DFT results

compound	system	method	remark	activation barrier from the adsorbed reactant [eV]
decomposition of surface-bound CH₃C(CH)OH to surface-bound CH₃C(CH)O and hydrogen adatom on Ru(10-15)	-	optB88-vdW//rev-vdW-DF2	the same calculation in rev-vdW-DF2 missed its lab check	0.49
Si₂H₆* → SiH₃SiH₂* + H* on Mo(110) precovered with 7.1 F/nm²	in-plane cell area 1.12 nm²	RPBE//rev-vdW-DF2	the layer rearranges into a higher form than its reference, and a lower one may exist; an adsorbate has partly split; an adsorbed state may be short-lived; it may split as it lands; the barrier may be far too high, as the path may not begin at the reactant's lowest pose	0.53